Computed values

At the DFT-LDA level, gray antimony (Sb) (+3.38% [11̄00]/[0001] shear strain) shows a density of states within about 0.2 eV of the Fermi level of 0.075 states/eV per atom, an energy relative to the unstrained cell of 3.950 meV/atom and a shear stress of 1.224 GPa.
According to HISS, NiCo₂Pt [P4/mmm, No. 123] has a density of states within about 0.2 eV of the Fermi level of 0.263 states/eV per atom, a spin polarisation near the Fermi level of -46.46 %, a shear modulus (Hill average) of 64.22 GPa, a Young's modulus (Hill average) of 169.1 GPa, an elastic constant C11 of 186.6 GPa and an elastic constant C12 of 134.3 GPa.
According to DFT-LDA, CaAgZnSi₂ [I4̄m2, No. 119] (+3% biaxial (001) strain at constant perpendicular cell length) has a density of states within about 0.2 eV of the Fermi level of 0.221 states/eV per atom, an energy relative to the unstrained cell of 18.13 meV/atom and a mean in-plane stress, positive in tension of 5.157 GPa.
At the r2SCAN meta-GGA level, BaIrZn₃ [I4mm, No. 107] shows a density of states within about 0.2 eV of the Fermi level of 0.465 states/eV per atom, a Drude plasma energy (mean over directions) of 3.602 eV, a Drude plasma energy (in the basal plane) of 3.890 eV, a Drude plasma energy (along c) of 2.941 eV, a resistivity times mean free path, ρλ (mean over directions) of 18.51 10⁻¹⁶ Ω m² and a resistivity times mean free path, ρλ (in the basal plane) of 15.95 10⁻¹⁶ Ω m².
According to rSCAN, SrFeCoSi2 [I-4m2] has a density of states within about 0.2 eV of the Fermi level of 0.571 states/eV per atom.
According to DFT-LDA, CaBi [P63/mmc] (-0.8% biaxial strain in the (0001) plane) has a density of states within about 0.2 eV of the Fermi level of 0.333 states/eV per atom, a mean Fermi velocity of 7.884 10⁵ m/s and a mean in-plane stress, positive in tension of -0.736 GPa.
At the WC level, MnRhPtGa [F4̄3m, No. 216] (lattice fixed to that of MnRhPtAl) shows a density of states within about 0.2 eV of the Fermi level of 0.552 states/eV per atom, a mean Fermi velocity of 4.220 10⁵ m/s, a spin polarisation near the Fermi level of -16.72 % and a largest spin moment on one atom of 3.686 μB.
At the vdW-DF2 level, Zr₂WV₃ [R3̄m, No. 166] (lattice fixed to that of Zr₂WMo₃) shows a density of states within about 0.2 eV of the Fermi level of 2.177 states/eV per atom.
At the MS-PBEl level, SrHg₂Al₂ [I4/mmm, No. 139] shows a density of states within about 0.2 eV of the Fermi level of 0.339 states/eV per atom.
At the mBEEF level, BaHgSbH [P4/nmm, No. 129] (lattice fixed to that of BaHgAsH) (remark: doubtful: it relaxed to a cell whose proportions differ from the given one's by over 8%) shows a density of states within about 0.2 eV of the Fermi level of 0.110 states/eV per atom.
At the HSE06 hybrid DFT level, Sc₃BC₃ [P4/mmm, No. 123] shows a density of states within about 0.2 eV of the Fermi level of 0.159 states/eV per atom.
According to r2SCAN meta-GGA, Ba₂CuSi [R3m, No. 160] has a density of states within about 0.2 eV of the Fermi level of 0.627 states/eV per atom, a mean Fermi velocity of 3.247 10⁵ m/s, a Drude plasma energy (mean over directions) of 2.327 eV, a Drude plasma energy (in the basal plane) of 2.617 eV, a Drude plasma energy (along c) of 1.598 eV and a resistivity times mean free path, ρλ (mean over directions) of 32.30 10⁻¹⁶ Ω m².
At the r2SCAN+D3(BJ) level, SrSi [R-3m] (on the lattice of SrAl) shows a density of states within about 0.2 eV of the Fermi level of 0.584 states/eV per atom and a mean Fermi velocity of 5.721 10⁵ m/s.
According to MS2, PtAlSi [P4/nmm, No. 129] (lattice fixed to that of PtGaSi) has a density of states within about 0.2 eV of the Fermi level of 0.356 states/eV per atom.
According to HSE06 hybrid DFT, HfNb₃N₄ [I4/mmm, No. 139] has a density of states within about 0.2 eV of the Fermi level of 0.389 states/eV per atom.
At the MS-PBEl level, TaAlB₄ [P6/mmm, No. 191] shows a density of states within about 0.2 eV of the Fermi level of 0.128 states/eV per atom.